First-principles data

## V at the (10-12)[1-210] symmetric tilt grain boundary of hcp Ru, solute on the Ru site 3.4 Å away from the interface plane, boundary area of 0.69 nm² per solute atom
r2SCAN results
remark: this method missed its lab check
E_seg relative to a substitutional site in bulk Ru (negative if bound): -0.08 eV